First-principles data

Janus SSeSn, two-dimensional crystal, thickness of 5 layers
functional: HSE06@PBE
theoretical direct band gap: 1.288 eV

PTe₂TiZr (R3m, #160), two-dimensional crystal, thickness of 2 layers
functional: PBE+D2
D(E) averaged from about 0.2 eV below to about 0.2 eV above EF: 0.470 states/eV per atom

SSe₅Ti₂W, two-dimensional crystal
functional: DFT-PBE
mixing enthalpy ΔH_mix with respect to Ti₃SSe₅ and W₃SSe₅ in the same 2D structure: 37.66 meV/atom

Al₂NiTa (100) surface (I-4m2, #119), film thickness 3.8 Å
functional: EAM (force field)
surface energy: 1.3 J/m²

CNTi₄ (100) surface (Cmmm, #65), film thickness 14.1 Å
functional: DFT-PBEsol
work function φ: 3.1 eV

Ag2CuIn (I-4m2), (100) surface, 8.1 Å film
functional: DFT-PBEsol
mean nearest-neighbor separation: 2.747 Å
slab thickness d between the centres of the outermost atoms: 6.390 Å
minimum atomic pair distance r_min: 2.697 Å

Nb2CS2 (R-3m), sheet, 2 layers
functional: DFT-r2SCAN
theoretical energy band gap: 0.0 eV
experiment: bulk Nb2CS2 (MXene): band gap 0 eV (a metal, no gap)

AsCdGeP (R3m, #160)
functional: MACE-MPA-0 (machine-learned potential)
volume: 26 Å³ per atom